Calculations on the point defect Co$_{i}$ in alpha-SnO (No. 129) (at the chemical-potential limit giving the lowest formation energy, Δμ(Co) = 0 eV (elemental reference)) with r2SCAN+rVV10 with HSE06 band edges (remark: an unsure finite-size correction; a lower state may be missing; the defect may not keep this charge in a larger cell; not checked against measurements) yield an E$_{f}$(q = +2, E$_{F}$ = E$_{VBM}$) of 2.37 eV.